Calculated properties

At the DFT-HSE06 level, a boron dopant on a nitrogen site (B_N) in wurtzite GaN shows a distance from the B atom to its nearest neighbour, N (charge +4) of 1.49 Å, a displacement of the B atom from the lattice site (charge +4) of 3.06 Å, a distance from the B atom to its nearest neighbour, Ga (charge 0) of 2.02 Å, a displacement of the B atom from the lattice site (charge 0) of 0.06 Å, a distance from the B atom to its nearest neighbour, Ga (charge -1) of 1.97 Å and a displacement of the B atom from the lattice site (charge -1) of 0.05 Å.
According to DD-RSH-CAM, a boron dopant on a nitrogen site (B_N) in anosovite-type Ta3N5 (Wyckoff 4c, CN = 4 (Ta), d_avg = 2.14 Å) has a distance from the B atom to its nearest neighbour, N (charge +6) of 1.47 Å, a displacement of the B atom from the lattice site (charge +6) of 3.20 Å, a distance from the B atom to its nearest neighbour, N (charge +5) of 1.47 Å, a displacement of the B atom from the lattice site (charge +5) of 3.20 Å, a distance from the B atom to its nearest neighbour, N (charge +2) of 1.43 Å and a displacement of the B atom from the lattice site (charge +2) of 2.30 Å.
At the DFT-r2SCAN level, a boron dopant on a carbon site (B_C) in orthorhombic Si2CN4 in No. 41 shows a distance from the B atom to its nearest neighbour, N (charge 0) of 1.30 Å, a displacement of the B atom from the lattice site (charge 0) of 0.10 Å, a distance from the B atom to its nearest neighbour, N (charge -1) of 1.30 Å and a displacement of the B atom from the lattice site (charge -1) of 0.11 Å.
At the DD-RSH-CAM level, a boron dopant on a nitrogen site (B_N) in monoclinic ScAl7N8 in No. 8 (alloy with ordered site occupancy, 2a crystallographic site with 4 adjacent aluminum atoms, 1.94 Å away on average) shows a distance from the B atom to its nearest neighbour, N (charge +4) of 1.47 Å, a displacement of the B atom from the lattice site (charge +4) of 1.89 Å, a distance from the B atom to its nearest neighbour, Al (charge +1) of 2.20 Å, a displacement of the B atom from the lattice site (charge +1) of 0.03 Å, a distance from the B atom to its nearest neighbour, Al (charge 0) of 2.12 Å and a displacement of the B atom from the lattice site (charge 0) of 0.03 Å.
According to DD-RSH-CAM, boron in an interstitial position (B_i) in monoclinic InAl7N8 in No. 8 (ordered phase of the alloy) has a distance from the B atom to its nearest neighbour, N (charge +3) of 1.46 Å, a distance from the B atom to its nearest neighbour, N (charge +2) of 1.55 Å, a distance from the B atom to its nearest neighbour, N (charge +1) of 1.61 Å, a distance from the B atom to its nearest neighbour, N (charge 0) of 1.34 Å and a distance from the B atom to its nearest neighbour, N (charge -1) of 1.41 Å.